DFT results

When Cs5Tl3Ni8Cr12O48 (R3) is calculated with Boltzmann equation in r²SCAN+U, the share of the lattice thermal conductivity that is tunnelling between modes in r2SCAN+U at 300 K is 74 % and the mean width of the phonons, as a share of their frequency, in r2SCAN+U at 300 K is 6.1 %.

When perovskite GdTiO3 is calculated with Boltzmann equation in r²SCAN+U, the share of the lattice thermal conductivity that is tunnelling between modes in r2SCAN+U at 300 K is 7 % and the mean width of the phonons, as a share of their frequency, in r2SCAN+U at 300 K is 1.9 %.

We ran Boltzmann equation in r²SCAN+U on KPb2MgZnV3O12 (Ibca, #73) and found that its share of the lattice thermal conductivity that is tunnelling between modes in r2SCAN+U at 300 K is 70 %, its ratio of the best direction's lattice thermal conductivity to the worst's at 300 K by the Boltzmann equation in r2SCAN+U is 1.12, its lattice thermal conductivity in its worst direction at 300 K by the Boltzmann equation in r2SCAN+U is 0.91 W/(m K), its mean width of the phonons, as a share of their frequency, in r2SCAN+U at 300 K is 5.9 % and its mean lattice thermal conductivity at 300 K by the Boltzmann equation in r2SCAN+U is 0.97 W/(m K).

When Cu3MoO6 (P1, #1) is calculated with Boltzmann equation in r²SCAN+U, the share of the lattice thermal conductivity that is tunnelling between modes in r2SCAN+U at 300 K is 19 % and the mean width of the phonons, as a share of their frequency, in r2SCAN+U at 300 K is 4.5 %.

We ran Boltzmann equation in r²SCAN+U on Li2Ni3TiO8 (P212121) and found that its share of the lattice thermal conductivity that is tunnelling between modes in r2SCAN+U at 300 K is 7 % and its mean width of the phonons, as a share of their frequency, in r2SCAN+U at 300 K is 1.5 %.

When BaW2O6 (C2/m, #12) is calculated with Boltzmann equation in r²SCAN+U, the share of the lattice thermal conductivity that is tunnelling between modes in r2SCAN+U at 300 K is 6 % and the mean width of the phonons, as a share of their frequency, in r2SCAN+U at 300 K is 2.3 %.

When V2W3O14 (P2/c, #13) is calculated with Boltzmann equation in r²SCAN+U, the share of the lattice thermal conductivity that is tunnelling between modes in r2SCAN+U at 300 K is 21 %, the ratio of the best direction's lattice thermal conductivity to the worst's at 300 K by the Boltzmann equation in r2SCAN+U is 1.67, the lattice thermal conductivity in its worst direction at 300 K by the Boltzmann equation in r2SCAN+U is 2.43 W/(m K), the mean width of the phonons, as a share of their frequency, in r2SCAN+U at 300 K is 2.9 % and the mean lattice thermal conductivity at 300 K by the Boltzmann equation in r2SCAN+U is 3.46 W/(m K).

We ran Boltzmann equation in r²SCAN+U on Hg2Ni3TeO8 (R-3m, #166) and found that its share of the lattice thermal conductivity that is tunnelling between modes in r2SCAN+U at 300 K is 11 % and its mean width of the phonons, as a share of their frequency, in r2SCAN+U at 300 K is 3.3 %.

We ran Boltzmann equation in r²SCAN+U on NaAg3Bi2Ni4V6O24 (I212121, #24) and found that its share of the lattice thermal conductivity that is tunnelling between modes in r2SCAN+U at 300 K is 73 % and its mean width of the phonons, as a share of their frequency, in r2SCAN+U at 300 K is 5.6 %.